DFT results

crystal & space group & method & modulus of rigidity (G) [GPa] & elastic modulus (E) [GPa] & Poisson's ratio & calculated density [g/cm³] & bulk modulus B [GPa] & universal elastic anisotropy (A_U) & measured \\
\hline
VMnNi2 & I4/mmm & DFT (r2SCAN) & 89.6 & 229 & 0.28 & 7.90 & 169 & 1.8 & - \\
Pd7GeSb2 & #139 & DFT (r2SCAN) & 48.1 & 130 & 0.35 & 10.1 & 146 & 1.1 & - \\
AgCoIrO6 & #163 & r2SCAN+U & 37.1 & 101 & 0.35 & 7.67 & 99.8 & 3.6 & - \\
LaAuGa2 & #63 & DFT (r2SCAN) & 41.5 & 108 & 0.30 & 8.94 & 87.5 & 0.33 & - \\
Sr2CuAu6Al & #12 & DFT (r2SCAN) & 22.9 & 62.2 & 0.36 & 10.6 & 73.1 & 1.3 & - \\
Nb3C & Pmmn & DFT (r2SCAN) & 91.0 & 238 & 0.31 & 7.89 & 206 & 0.12 & - \\
Y2NiRhB2N2 & #115 & DFT (r2SCAN) & 105 & 267 & 0.28 & 6.77 & 198 & 0.33 & - \\
Ti12AuGa3 & #47 & DFT (r2SCAN) & 75.9 & 189 & 0.24 & 6.26 & 122 & 0.04 & - \\
Pd5Se & #12 & DFT (r2SCAN) & 36.9 & 103 & 0.39 & 11 & 157 & 2.2 & - \\
nickel antimonide sulfide & #31 & DFT (r2SCAN) & 46.6 & 120 & 0.29 & 6.50 & 93.8 & 0.09 & NiSbS (ullmannite, P213): density 6.65 g/cm³ (specific gravity of mineral) \\
Mg2RuH4 & Cmcm & DFT (r2SCAN) & 45.7 & 113 & 0.23 & 3.66 & 69.8 & 0.58 & - \\
Sr14Sn3P12 & R3 & r2SCAN+rVV10 & 28.8 & 71.5 & 0.24 & 4.07 & 45.9 & 0.14 & - \\
ScPSe2S2 & #2 & r2SCAN+rVV10 & 15.1 & 38.1 & 0.26 & 3.56 & 22.7 & 3.3 & - \\
GeTeSe & #1 & r2SCAN+rVV10 & 12.7 & 31.7 & 0.25 & 5.13 & 15.7 & 4.0 & GeTeSe (β): density 5.2 g/cm³ (after shock compression) \\
CaFeNiSi2 & I-4m2 & DFT (r2SCAN) & 61.3 & 152 & 0.24 & 4.53 & 97.0 & 0.26 & - \\
Mg2Fe3Sb & #166 & DFT (r2SCAN) & 54.0 & 136 & 0.26 & 5.75 & 92.3 & 0.29 & - \\
Cu2NiO4 & #15 & r2SCAN+U & 65.0 & 170 & 0.31 & 6.11 & 146 & 0.92 & - \\
Ti3PdC & #63 & DFT (r2SCAN) & 68.8 & 182 & 0.32 & 6.15 & 167 & 0.36 & - \\
SrPtIn2 & #63 & DFT (r2SCAN) & 30.2 & 77.7 & 0.28 & 8.66 & 57.0 & 0.72 & - \\
Sc3In3ZrSe8 & R-3m & r2SCAN+rVV10 & 27.3 & 66.8 & 0.22 & 5.10 & 39.6 & 0.53 & - \\
Y2CoIrZn & #44 & DFT (r2SCAN) & 37.7 & 101 & 0.34 & 8.49 & 102 & 0.35 & - \\
WNi3Rh & #11 & DFT (r2SCAN) & 88.4 & 239 & 0.35 & 12.7 & 268 & 0.47 & - \\
alpha-NaAlO2 & R-3m & DFT (r2SCAN) & 107 & 260 & 0.21 & 3.62 & 148 & 0.37 & density 3.61 g/cm³ (α-NaFeO2 type, high-pressure form, synthesised at 110 kbar and 900 C) \\
cesium fluoroborate & #62 & DFT (r2SCAN) & 6.5 & 17.2 & 0.33 & 3.44 & 16.1 & 0.77 & density 3.305 g/cm³ (barite type) \\